{"compound": "trigonal Sr2LaO3", "space_group": "P-3m1, trigonal", "method": "r2SCAN+rVV10, for the best-conducting or the mean polarisation", "photon energy at which the interband ε2 reaches 1 for the best-conducting or the mean polarization [eV]": 0.88, "lowest plasmon excitation energy (polarization-averaged or polarized along the best-conducting direction) [eV]": 2.10}
{"compound": "Ga7N6", "space_group": "R3m", "method": "r2SCAN, for the best-conducting or the mean polarisation", "photon energy at which the interband ε2 reaches 1 for the best-conducting or the mean polarization [eV]": 1.19, "lowest plasmon excitation energy (polarization-averaged or polarized along the best-conducting direction) [eV]": 1.20}
{"compound": "trigonal Ca2LuSe2S", "space_group": "P-3m1, trigonal", "method": "r2SCAN, for the best-conducting or the mean polarisation", "photon energy at which the interband ε2 reaches 1 for the best-conducting or the mean polarization [eV]": 0.63, "lowest plasmon excitation energy (polarization-averaged or polarized along the best-conducting direction) [eV]": 1.80}
{"compound": "hexagonal ThAl3C3", "space_group": "P63/mmc, hexagonal", "method": "r2SCAN, for the best-conducting or the mean polarisation", "photon energy at which the interband ε2 reaches 1 for the best-conducting or the mean polarization [eV]": 0.90}
{"compound": "BiIn2GaO5", "space_group": "P-6m2", "method": "r2SCAN, for the best-conducting or the mean polarisation", "photon energy at which the interband ε2 reaches 1 for the best-conducting or the mean polarization [eV]": 2.11, "lowest plasmon excitation energy (polarization-averaged or polarized along the best-conducting direction) [eV]": 2.02}
{"compound": "rhombohedral Zn3InGe4O12", "space_group": "R3, rhombohedral", "method": "r2SCAN, for the best-conducting or the mean polarisation", "photon energy at which the interband ε2 reaches 1 for the best-conducting or the mean polarization [eV]": 1.15, "lowest plasmon excitation energy (polarization-averaged or polarized along the best-conducting direction) [eV]": 1.35}
{"compound": "tetragonal Ca4NdO5", "space_group": "I4/m, tetragonal", "method": "r2SCAN, for the best-conducting or the mean polarisation", "photon energy at which the interband ε2 reaches 1 for the best-conducting or the mean polarization [eV]": 5.16, "lowest plasmon excitation energy (polarization-averaged or polarized along the best-conducting direction) [eV]": 2.05}
{"compound": "monoclinic La5Bi2O12", "space_group": "C2/m, monoclinic", "method": "r2SCAN, for the best-conducting or the mean polarisation", "photon energy at which the interband ε2 reaches 1 for the best-conducting or the mean polarization [eV]": 2.75, "lowest plasmon excitation energy (polarization-averaged or polarized along the best-conducting direction) [eV]": 0.98}